DFT results

crystal  space group  case  experiment  functional  result
Pd3Nb2Te8  Pbam  -  -  optB88-vdW  ΔHf -0.41 eV atom⁻¹
K3VO4 (tripotassium orthovanadate)  I-42m  under 4 GPa  K3VO4 (β, I-42m) at ambient pressure: a = 5.93, c = 8.11 Å (powder, X-ray diffraction)  PBE  a 5.501 Å; unit-cell edge length c 10.04 Å; density 2.538 g cm⁻³; average nearest-neighbor distance ⟨dNN⟩ 2.043 Å
GeSi7  P-43m  -  -  HSE06  calculated band gap Eg 1.13 eV
Mo6GaSb  Pm-3  -  -  WC  average DOS within approximately ±0.2 eV of the Fermi level 0.512 states/eV per atom